Simulation summary

When TiNbPd2 [Pmmm] is calculated with r2SCAN, the plasma frequency is 4.89 eV, the rms Fermi velocity is 4.47 ×10⁵ m/s, the resistivity times mean free path is 9.83 ×10⁻¹⁶ Ω m², the lowest plasma frequency is 3.54 eV, the highest plasma frequency is 5.67 eV and the resistivity times mean free path along best axis is 7.34 ×10⁻¹⁶ Ω m².